Calculated properties

formula; symmetry; case; method; result; lab value
iseite (Mn₂Mo₃O₈); -; -; r²SCAN+U; "theoretical density 5.82 g/cm3; formation energy with respect to competing phases 72 meV atom⁻¹"; density = 5.75 g/cm³ (pycnometry)
BiCl₆Lu; #146; -; PBEsol; "modulus of rigidity (G) 2 GPa; E-modulus 6 GPa"; -
AgIn5; P4/mmm; -; r²SCAN; formation energy 0.0 eV/atom; -
Sn(BF4)2; C2; -; HSE06+D3; atomic volume 13 Å3/atom; -
NiSiO3; R-3; temperature: 300, grain: 20; Boltzmann equation in PET-OMat, on a structure that the potential relaxed and DFT didn't; "κC/(κP + κC) at 300 K (phonon BTE, ML potential) 2.39 %; Γ_4ph/Γ_total of heat-carrying modes (300 K, BTE, ML potential) 3.5 %; phonon MFP at 50% of cumulative κL at 300 K from the Boltzmann transport equation with an MLIP 61.7 nm; a-axis lattice thermal conductivity at 300 K (BTE, machine-learned potential) 19.59 W/mK; phononic thermal conductivity κph parallel to the crystallographic b axis at 300 K from the BTE with a machine learning potential (MLP) 19.59 W/mK; c-axis κ_lat at 300 K from Boltzmann transport with a machine-learned force field 17.83 W/mK"; -
Tl₂S (thallium(I) sulfide); #194; -; optB86b-vdW; formation energy -0.3 eV/atom; Tl2S (R-3): formation enthalpy = -97.1 kJ/mol (298 K)
AlO₆Sr₂V; #225; -; r²SCAN+rVV10; formation energy -3.2 eV/atom; -
NbTeTi; #129; -; r²SCAN+rVV10; total magnetic moment per atom 0.0 μB/atom; -
F₂OW; #87; -; r²SCAN+U; atomic volume 15 Å3/atom; -
As₄SiSnZn₂; #82; -; r²SCAN; "aa component of the lattice thermal conductivity tensor at 300 K (BTE with r2SCAN force constants) 15.12 W/mK; lattice thermal conductivity along the b axis at 300 K (BTE, r2SCAN) 15.12 W/mK; lattice thermal conductivity κL in the c direction at 300 K from the phonon BTE with the r2SCAN functional 14.59 W/mK; phonon mean free path at which the normalized cumulative κL reaches 0.5 (BTE with r2SCAN, T = 300 K) 211.4 nm; directionally averaged lattice thermal conductivity κl at 300 K for a monoisotopic composition (Peierls–Boltzmann equation, r2SCAN) 15.43 W/mK; 4ph scattering rate Γ_4ph normalised by the total rate for heat-carrying modes at 300 K (BTE with r2SCAN force constants) 9.1 %"; -
Al₂TiO₅ (aluminum titanate); #15; -; HSE06; formation energy -3.1 eV/atom; Al2TiO5 (Cmcm): formation enthalpy = -2625.5 kJ/mol, or -3.4014 eV/atom (298 K)
(210)-oriented NiSeSn surface; #198; no spin; r²SCAN+rVV10; specific surface energy 0.9 J/m2; -
BeSb₂Si; #33; -; full matrix elements in PBEsol, on HSE06's bands; μp (full-matrix-element calculation) 3300 cm²/(V s); -
LiLa3Y3Al3Te2Se12; P3; (02-21) surface; r²SCAN+rVV10; specific surface energy 0.7 J/m2; -
Ba2Pd; P42/mnm; wavelength: 633, thickness: 10; PBEsol, from the optical spectrum; free-carrier plasma frequency ωp 1.90 eV; -
(114)-oriented B₃BeMn₄ surface; #44; -; r²SCAN; specific surface energy 2.6 J/m2; -
B₂MoO₆Sc; #148; -; r²SCAN+U; frequency of the softest optical mode at the Brillouin-zone center 209 cm⁻¹; -
O₉Pb₃Sb₄; #146; -; r²SCAN; "theoretical density 5.44 g/cm3; formation energy with respect to competing phases 111 meV atom⁻¹; cohesive energy Ec 4.01 eV/atom"; -
O₆RbSbU; #76; -; r²SCAN; calculated band gap 2.1 eV; -
(001)-oriented Be₂Ge₃O₈ surface; #31; -; r²SCAN; specific surface energy 1.2 J/m2; -
BiCrMoO₆; #33; -; r²SCAN+U; "modulus of rigidity (G) 80 GPa; E-modulus 196 GPa"; -
L12 Fe₃Ga; #221; -; r²SCAN; "theoretical density 8.17 g/cm3; formation energy with respect to competing phases -27 meV atom⁻¹; cohesive energy Ec 4.33 eV/atom; density of states at the Fermi level 0.38 per eV per atom"; -
CsGa₅Sb₆; #134; -; HSE06; calculated band gap 1.0 eV; -
Al₅C₉Zr₆; #194; -; r²SCAN+rVV10; reflectance contrast between polarisations at 633 nm 24 points; -